DFT results

[r2SCAN on r2SCAN+rVV10 geometries] clean Ru(0001), surface Ru atom (bonded to H and 9 Ru, and to Cl of the adsorbate; 0.1 Å above the adsorbate-free surface's top heavy atom) beside the adsorbed product of the step SiH2Cl* → SiH2* + Cl* (earlier: SiH2Cl2 dissociates at its bond to Cl), coverage 0.99 × 10¹⁴ cm⁻² (remark: two H had left the Si atom beforehand, which the equation doesn't show; the product may have lower forms): Q_Bader of Ru (ground state) = 0.15 e, Bader charge of Ru with the core hole (hole charge included) = -0.15 e
[r2SCAN on r2SCAN+rVV10 geometries] bare RuAl(110), surface Ru atom (bonded to 6 Al and 4 Ru, and to N of the adsorbate; 0.1 Å above the adsorbate-free surface's top heavy atom; one of 2 alike) beside adsorbed atomic N, coverage 1.00 per nm²: Q_Bader of Ru (ground state) = -1.01 e, Bader charge of Ru with the core hole (hole charge included) = -1.00 e